Within optB86b-vdW, a bilayer of MoSiGeN4 (N-Si-N-Mo-N-Ge-N from the bottom) midway between AbBcBbA BaAcAaB and AbBcBbA CbBaBbC stacking (anion positions in capital letters, lowest atomic plane first) (remark: not checked against measurements) is found to have a ΔE relative to AbBcBbA BaAcAaB stacking of 33.48 meV per unit cell, an interlayer gap Δz between the interfacial atomic planes of 3.023 Å and an electrostatic potential jump from the vacuum below to the vacuum above of -1059.5 mV.